[r²SCAN on HSE06 geometries] anatase TiO2 [I41/amd], Mg on Ti's site next to N on O's site, charge 0, spin 1/2, about Cs symmetry: spin population summed over all Mg atoms = 0.00 electrons, spin population summed over all N atoms = 0.66 electrons, spin population summed over all O atoms = 0.35 electrons, spin population summed over all Ti atoms = -0.02 electrons
[DFT-HSE06] α-quartz SiO2 [P3221, #154], (Mg_Si + S_O) complex, +1 charge state, S = 1/2, symmetry close to C1 (remark: this charge is never the stable one): spin population summed over all Mg atoms = 0.00 electrons, spin population summed over all O atoms = 0.31 electrons, spin population summed over all S atoms = 0.68 electrons, spin population summed over all Si atoms = 0.01 electrons
[DD-PBE0 on HSE06 geometries] magnesium oxide (MgO) [Fm-3m, #225], Na_Mg center, q = 0, S = 1/2, approximate Cs symmetry (remark: HSE06, which gave the structure, may spread the hole too far; its structure isn't quite that of the measured centre): spin population summed over all Mg atoms = -0.03 electrons, spin population summed over all Na atoms = 0.01 electrons, spin population summed over all O atoms = 1.02 electrons